{"compound": "hydrolytic Si–Si scission of Si(OH)3-Si(GeH3)3, a cluster model for SiGe, in water", "system": "3 further explicit waters, in pure water, an alternative to the lowest path found, associative path", "method": "ωB97M-V/SMD//B3LYP-D4", "remark": "this method missed its lab check", "Gibbs energy barrier at 25 °C (largest rise from the reactants or any minimum reached first) [kJ/mol]": 86.3}